Computed values

PBEsol on HSE06 geometries run on bixbyite In2O3 (space group Ia-3), germanium–nitrogen complex (Ge_In–N_O), charge +1, spin 1/2, on the In site with 6 O at a mean 2.18 Å, about C1 symmetry, nucleus: In with 5 O at 2.14 to 2.22 Å and 1 N at 2.21 Å, 2.21 Å from the atom with the most spin (remark: this charge is never the stable one; the isotropic part lacks core polarization) finished: isotropic hyperfine coupling constant a_iso for ¹¹⁵In = -161 MHz, anisotropic ¹¹⁵In hyperfine interaction constant b (A∥ = a + 2b) = -0.65 MHz
HSE06 hybrid DFT run on InGaZnO4 (space group P2/m), N on O's site next to a vacancy of O, Ga and Zn ordered in rows, charge 0, spin 1/2, on the O site with 2 Ga and 2 Zn at a mean 1.99 Å and the O site with 2 Ga and 2 Zn at a mean 2.03 Å, about C1 symmetry, nucleus: In with 6 O at 2.14 to 2.22 Å, 3.6 Å from the atom with the most spin (remark: this charge is never the stable one; the isotropic part lacks core polarization) finished: isotropic hyperfine coupling constant a_iso for ¹¹⁵In = 68.2 MHz, anisotropic ¹¹⁵In hyperfine interaction constant b (A∥ = a + 2b) = 1.85 MHz